Computed values

Within LDA, HfGeN2 (P4/mmm) is found to have a density of states within about 0.2 eV of the Fermi level of 0.369 states/eV per atom and a mean Fermi velocity of 7.343 10⁵ m/s. Mn3Fe3Sn2 (P-6m2) (-0.5% biaxial strain in the (0001) plane) was studied in PBEsol, where its density of states within about 0.2 eV of the Fermi level equals 0.792 states/eV per atom, its spin polarisation near the Fermi level equals 27.02 %, its largest spin moment on one atom equals 1.867 μB, its energy relative to the unstrained cell equals 0.682 meV/atom and its mean in-plane stress, positive in tension equals -1.543 GPa. Within PBEsol, TiHfSiN (R3m) is found to have a density of states within about 0.2 eV of the Fermi level of 0.549 states/eV per atom and a mean Fermi velocity of 4.706 10⁵ m/s. SiSeI2 (C2/m) was studied in rev-vdW-DF2, where its density of states within about 0.2 eV of the Fermi level equals 0.421 states/eV per atom.